Computed values

Sc substituting for Ti (7-fold site) in Ti5Se4 (I4/m) (1 in 15) was studied in r²SCAN, where its DOS within ~0.4 eV of E_F equals 0.762 states/eV per atom.

A neutral B interstitial in ZrCrB (P4/nmm) (24-atom cell) was studied in OFR2, where its DOS within ~0.4 eV of E_F equals 0.496 states/eV per atom.